Calculated properties

Calculations on CoTl₈O [#12] with DFT (r2SCAN) yield a maximum local magnetic moment of 2.36 Bohr magnetons, a magnetization of 0.00 T, an abs((N_↑ − N_↓)/(N_↑ + N_↓)) at EF of 0.0 % and a lowest energy among non-FM spin configurations, referenced to FM of -32 meV per magnetic atom.
Calculations on NaAl(CO₃)₂ [#15] with r²SCAN+rVV10 yield a formation energy from the elements of -2.1 eV atom⁻¹.
Calculations on Cs3Sb2I9 [P-3m1] with r²SCAN+rVV10 yield a ΔE for I(s) release of 0.60 eV atom⁻¹ and a first-step mass loss due to I release of 42.7 %.
Calculations on SrOs₂O₆ [#155] with r²SCAN linear response, mean field yield a mean-field Néel temperature T_N from linear-response theory of 1029 K.
Calculations on AgBS₃ [#33] with hybrid DFT (HSE06) yield a calculated E_gap of 2.3 eV.
Calculations on CsCrTiCl₆ [#74] with DFT (PBE) yield an atomic volume of 29 Å³ per atom.
Calculations on ZrBeGa [#194] with DFT (r2SCAN) yield a magnetization M of 0.0 μB per atom.
Calculations on LaMn₂BiO [#63] with r²SCAN+rVV10 yield a calculated E_gap of 0.0 eV.
Calculations on beta-KFeSiO₄ with r²SCAN+U yield a calculated minimum direct band gap of 3.44 eV.
Calculations on BaSbO2Cl [Cmcm] with optB86b-vdW yield a volumetric mass density of 5.24 g/cm3 and an energy relative to competing phases of -79 meV/atom.
Calculations on CuS [C2/m] with DFT (PBE) yield a magnetization M of 0.0 μB per atom.
Calculations on Pb₂Bi₂Se₅ [#164] with hybrid DFT (HSE06) yield a calculated minimum direct band gap of 0.92 eV.
With DFT (r2SCAN), we obtain for IrZn₂In [#63] an atomic volume of 18 Å³ per atom.
With r²SCAN+U, we obtain for LiCo3O4 [Cmmm] a volumetric mass density of 5.58 g/cm3.
With DFT (r2SCAN), we obtain for Mg₂HgF₆ [#60] a formation energy from the elements of -3.1 eV atom⁻¹.
Calculations on CsLuSe₂ [#194] with DFT (r2SCAN) yield a bulk modulus B0 of 40 GPa.
Calculations on Pb2InIBr4 [I4/mcm] with r²SCAN+rVV10 yield a volumetric mass density of 6.29 g/cm3, an energy relative to competing phases of 46 meV/atom and a cohesive energy of 2.91 eV atom⁻¹.
Calculations on gadolinium oxyhydroxide [#166] with r²SCAN+rVV10 yield a volumetric mass density of 6.60 g/cm3, an energy relative to competing phases of 33 meV/atom and a cohesive energy of 5.88 eV atom⁻¹.
Calculations on BaZnAsF [#129] (gap: G0W0, wavelength: 808, thickness: 500) with an independent-particle absorption spectrum (r²SCAN, shifted to G0W0's gap) yield a calculated absorption onset offset E_onset − Eg of 1.56 eV, a n(808 nm) of 2.72 and a birefringence Δn at 808 nm of 0.300.
With DFT (r2SCAN), we obtain for Gd₂YbTlN [#123] a maximum local magnetic moment of 7.00 Bohr magnetons, a magnetization of 0.00 T, an abs((N_↑ − N_↓)/(N_↑ + N_↓)) at EF of 0.0 % and a lowest energy among non-FM spin configurations, referenced to FM of -20 meV per magnetic atom.
Calculations on URu₃Si₂ [#191] with DFT (r2SCAN) yield a calculated E_gap of 0.0 eV.
Calculations on pyrite-type MnTe2 [Pa-3] with r²SCAN+rVV10 yield a spin polarisation of the current along its most favourable direction of 15 %, a largest altermagnetic band splitting of 0.27 eV, a mean altermagnetic spin-splitting energy ⟨ΔE⟩ of 0.050 eV and an energy gain of the most stable altermagnetic configuration over the lowest non-altermagnetic one of 0.0 meV per magnetic atom.
Calculations on CuAuSn2 [P-3m1] with DFT (PBEsol) yield a magnetization M of 0.0 μB per atom.
Calculations on W2CoNiSi2 [Cmcm] with DFT (r2SCAN) yield an atomic volume of 12 Å³ per atom.
With r²SCAN+rVV10, we obtain for cadmium arsenide [#63] a formation energy from the elements of -0.1 eV atom⁻¹. Experiment gives Cd3As2 (tetragonal, I41/acd) a formation enthalpy of -41.84 kJ/mol (298 K).
With r²SCAN+rVV10, we obtain for CsCr₂OS₂ [#51] a maximum local magnetic moment of 2.77 Bohr magnetons, a magnetization of 0.00 T, an abs((N_↑ − N_↓)/(N_↑ + N_↓)) at EF of 0.0 % and a lowest energy among non-FM spin configurations, referenced to FM of -115 meV per magnetic atom.
With r²SCAN+D4, we obtain for BiIrBr [P-3m1] a calculated E_gap of 0.8 eV.
Calculations on LiMnTc2O6 [R3] with r²SCAN+U yield a formation energy from the elements of -1.9 eV atom⁻¹.
With DFT (r2SCAN), we obtain for rhombohedral nickel carbide a bulk modulus B0 of 217 GPa.
Calculations on ScMgNiAl [#12] with DFT (r2SCAN) yield a formation energy from the elements of -0.4 eV atom⁻¹.
Calculations on Os₂TaGa [#225] with DFT (r2SCAN) yield a G of 143.2 GPa and a tensile modulus of 369 GPa.
With the Wannier-Mott model (on r²SCAN's masses and permittivity), we obtain for La₂NbSiN₅ [#46] (remark: by the Wannier-Mott model) a calculated electron–hole binding energy counted in the optical gap E_opt of 0.05 eV.